First-principles data

Q: What does r2SCAN give for interstitial B at the Σ5 (310)[001] symmetric tilt grain boundary in bcc Mo (one B atom per 0.31 nm² of GB area, tension normal to the GB at 0 K, lateral lattice parameters fixed, 52-site bicrystal, minimum width 5.2 Å, GB spacing 13 Å)?
A: The mean lateral stress (at the highest normal stress, tension positive) is 17.2 GPa and the shear stress on the boundary plane (at the highest normal stress) is 0.7 GPa.

Q: What does r2SCAN give for the Σ3 (111)[1-10] symmetric tilt grain boundary in fcc Rh (normal tensile loading at 0 K, zero lateral strain, bicrystal of 12 sites, 2.7 Å minimum width, 13 Å GB spacing, cutoff 450 eV)?
A: The mean lateral stress (at the highest normal stress, tension positive) is 13.0 GPa and the shear stress on the boundary plane (at the highest normal stress) is 0.0 GPa.